α-Ga<sub>2</sub>O<sub>3</sub>(0001) slab, slab thickness = 6.8 Å by HSE06@PBE => E<sub>vac</sub> − E<sub>CBM</sub> 3.88 eV; vs lab value: Ga2O3 (β): electron affinity = 4 eV (bulk)
GaInSeTe, two-dimensional crystal by DFT-PBE (remark: doubtful) => E<sub>vac</sub> − E<sub>CBM</sub> 4.40 eV
AlAs<sub>2</sub>Ga(010) slab in Cm, No. 8, slab thickness = 6.0 Å by DFT-PBE => E<sub>vac</sub> − E<sub>CBM</sub> 4.82 eV
2H-GaP(10-10) slab, slab thickness = 10.1 Å by PBE+D3(BJ) => E<sub>vac</sub> − E<sub>CBM</sub> 3.79 eV; vs lab value: GaP (cubic, F-43m): electron affinity = 3.8 eV
CdPdO2 in Pmna, (110) surface, 5.3 Å film by DFT-PBEsol => E<sub>vac</sub> − E<sub>CBM</sub> 4.45 eV
I<sub>8</sub>Pb<sub>3</sub>Sn in P2/m, No. 10, two-dimensional crystal, 1 ML by PBE+D3 => E<sub>vac</sub> − E<sub>CBM</sub> 3.81 eV
2H-GaSb(10-10) slab, slab thickness = 11.2 Å by DFT-HSE06 => E<sub>vac</sub> − E<sub>CBM</sub> 3.82 eV; vs lab value: GaSb (zinc blende, F-43m): electron affinity = 4.06 eV
Mg<sub>3</sub>O<sub>4</sub>Zn(11-20) slab in R-3m, No. 166, slab thickness = 7.5 Å by DFT-PBEsol => E<sub>vac</sub> − E<sub>CBM</sub> 3.28 eV